Q: What does a calculation of masses (PBEsol's bands fitted to HSE06's, without spin-orbit coupling) give for AcGaO3 (space group Pm-3m) (carriers: electrons)?
A: The HSE06 electron effective mass along the lightest direction is 0.28 m_e, the effective mass m* of electrons along the axis of largest mass from the HSE06 hybrid functional is 0.28 m_e, the conduction-band DOS effective mass from HSE06 is 0.28 m_e, the assured DOS mass m$_{d}$* for electrons from HSE06 is 0.28 m_e, the electron complexity factor (HSE06) is 1.0 and the assured electron Fermi-surface complexity factor N$_{v}$*K* at the HSE06 level is 1.0.

Task: estimate the GGA-PBEsol result for CaHgBi (space group F-43m).
Answer: crystal density 8.21 g/cm3 and Fermi-level density of states 0.72 per eV per atom

Q: What does at 0 K, PBEsol give for GeB5O7F3 (space group Cc)?
A: The max. clamped EO coefficient r$_{ij}$ is 9.02 pm/V, the largest n³r at constant strain is 44.5 pm/V and the highest ratio of constant-strain n³r to relative permittivity along the field is 5.29 pm/V.

Task: estimate the r²SCAN result for La2Ti2O7 (space group Cmc21).
Answer: E$_{f}$ -3.63 eV per atom